First-principles data

Calculations on an isolated slab with 4 metal-atom layers built from bulk ferroelectric Pca21 Hf₀.₅Zr₀.₅O₂ in the (011) orientation (polar axis c, Hf and Zr in alternate planes, bare) with r²SCAN+rVV10 (remark: not checked against measurements; it may have no barrier to the lower form; only metastable) yield a mean bond length of O bound to 2 cations (at the polarization's positive face) of 2.00 Å, a mean Bader charge of O bound to 2 cations (at the polarization's positive face) of -1.26 e, a mean bond length of O bound to 3 cations (at the polarization's positive face) of 2.14 Å and a mean Bader charge of O bound to 3 cations (at the polarization's positive face) of -1.33 e.